Calculated properties

* GaAs (P63mc), (0001) ESF: PBEsol on r2SCAN geometries (remark: not checked against measurements) fault energy per unit area -77.1 mJ/m²
* B-Ta2O5 (C2/c), Br on O's site, on the 4e site with 2 Ta neighbours at a mean 1.91 Å: DD-RSH-CAM (remark: a further charge may be stable; this method missed its lab check) most positive thermodynamically stable charge state 3 e, lowest stable charge state q 0.00 e
* gas-phase reaction TiH(NMe2)3 → TiH(NMe2)2 + NMe2: a collision-limit estimate on CCSD(T)//PBE0-D3(BJ) (remark: not checked against measurements) log10 of the upper limit to the high-pressure-limit rate constant (s⁻¹) at 200 °C -20.0, log10 of the upper limit to the high-pressure-limit rate constant (s⁻¹) at 300 °C -13.0, log10 of the upper limit to the high-pressure-limit rate constant (s⁻¹) at 400 °C -8.1
* gas-phase dissociative electron attachment e⁻ + AlMe2(OSiH3) → AlMe2 + SiH3O⁻: B2GP-PLYP-D3(BJ)//ωB97X-D3(BJ) (remark: not checked against measurements) thermochemical onset at 0 K 2.76 eV
* o-Hf0.25Zr0.75O2 (Pca2₁, polar) with 4.69% of O sites vacant and uncompensated, cell and ions relaxed to zero stress, single Zr24Hf8O61 SQS cell: r2SCAN meta-GGA (remark: not checked against measurements) cell length a 5.272 Å, b-axis lattice parameter 5.065 Å, c 5.060 Å
* single Au atom on S-deficient freestanding monolayer 1T-TiS2, with a closest pair of S atoms removed from the top and bottom surfaces, at the relaxed adatom position: r2SCAN+rVV10 (remark: this method missed its lab check) vertical distance from the sheet midplane 1.52 Å
* substitutional Zn at the Nb site 1.2 Å below the Si-terminated NbSi2(10-12) surface: rev-vdW-DF2 Zn height above the topmost atoms of the clean surface -0.63 Å, Δr(Zn) relative to the lattice site 0.61 Å, minimum Zn–Si interatomic distance 2.69 Å, minimum Zn–Nb interatomic distance 3.17 Å, Bader charge of the zinc atom 0.22 e, largest shift in a host atom's position 0.59 Å
* amorphous-Al2O3/SnO(001) stack, Al atom (bonded to 5 O at 1.82 to 1.95 Å; 2.9 Å into the amorphous Al2O3 from the interface) in a stack: HSE06 ΔSCF on HSE06+D3(BJ) geometries (remark: atoms' shifts narrowly missed their lab check; one small model of the interface; the frozen core made Al's shifts 12% off in test molecules) ΔBE(Al 2p) vs. the amorphous Al2O3 interior mean 0.87 eV
* otherwise hydrogen-covered germanium (110) face, band of the Ge-H stretch of GeH bonded to three Ge (2 modes per cell) at the reacting site before the step GeH3* → GeH* + H2(g) (at two bonded surface atoms (Ge-GeH3 and Ge-H)), cell area 1.4 nm²: r2SCAN+rVV10 average length of the stretching bonds 1.544 Å, axial component of the bond's Cartesian interatomic force constant 14.7 eV/Å²
* amorphous SiO2 with 4.1 OH per nm², reaction O-H* + Ru(EtCp)2 → O-Ru(EtCp)* + EtCpH (Ru(EtCp)2 = bis(ethylcyclopentadienyl)ruthenium) at a full inhibitor layer of CF3COOH (bound by CF3COOH + OH* → C2O2F3* + H2O; 3.4 per nm²), 1.45 nm² cell, gas at 10 Pa: transition-state theory on ωB97M-V//r2SCAN+rVV10 (remark: not checked against measurements; a higher saddle may lie on the way; crowded by its periodic images; from a constrained structure, not a true saddle; one patch of a glass that a learned potential made; the slab has a lower form; with estimated vibrations) log10 k_fwd (k_fwd in s⁻¹, adsorbed reactant) at 250 °C -24.6
* amorphous organosilicate dielectric (SiCOH) averaging 0.67 methyl groups per silicon atom (simulated as Si27C18O45H54), one Kr atom, bottleneck geometry for a single cell: centre to nearest atom of the empty glass 1.93 Å, shortest guest–glass separation Kr···H 2.76 Å: r2SCAN+rVV10 (remark: not checked against measurements; the glass is a bond-switching model) Ea for permeation (highest transition state on the easiest route through the glass vs. the free gas) 0.04 eV, energy barrier for diffusion along the easiest path through the glass (highest point minus lowest-energy site) 0.27 eV, ZPE correction to the activation energy of permeation 0.01 eV
* clean α-Al2O3(0001) surface, reaction Al* + MoF6(g) → [1 Mo in Al's place, with 3 F adsorbed]* + AlF3(g) at a top Al atom (originally bonded to 3 O), 1.37 nm² surface cell: rev-vdW-DF2//r2SCAN+rVV10 (remark: not checked against measurements) conversion energy ΔE_conv -4.14 eV
* hydrogen interstitial close to the amorphous HfO2/amorphous In3GaZn2O8 interface, depth of 3.0 Å in amorphous In3GaZn2O8 from interface 1, 1 O neighbor(s) in charge state +1, 1 Ga and 1 In neighbor(s) in charge state -1: HSE06 hybrid DFT (remark: one site in one model) net spin moment, q = 0 1 Bohr magnetons, IAO partial charge on H (charge state 0) 0.05 e, largest Hirshfeld-projected spin on any one atom, an H atom, charge state 0 0.60 Bohr magnetons
* amorphous GeS2, one He atom, at one cell's bottleneck, in a ring of 9 Ge and 9 S atoms, centred 2.38 Å from the nearest atom of the undisturbed glass, closest contact He to S 2.76 Å: rev-vdW-DF2 on r2SCAN+rVV10 geometries (remark: not checked against measurements; a learned potential made the glass) Ea for permeation (highest transition state on the easiest route through the glass vs. the free gas) 0.25 eV, energy barrier for diffusion along the easiest path through the glass (highest point minus lowest-energy site) 0.29 eV
* a-InZnO (In:Zn = 1:1), O atom (bonded to 1 In and 3 Zn; 3.16 Å from the defect) at an O vacancy (charge +2; the missing O was bonded to 3 In and 1 Zn; nearest metals Zn at 2.1 Å, In at 2.2 Å, In at 2.5 Å, In at 2.7 Å and Zn at 3.4 Å): HSE06 on r2SCAN geometries (remark: such values missed their lab check; a learned potential made the glass; the sign means little, as η is near 1) ¹⁷O C_Q -4.21 MHz
* gas-phase reaction Si(NMe2)4 → SiH(NMe2)3 + MeN=CH2: r2SCAN-D4//PBE0-D3(BJ) (remark: not checked against measurements) enthalpy of activation at 298 K (one step) 314.7 kJ mol⁻¹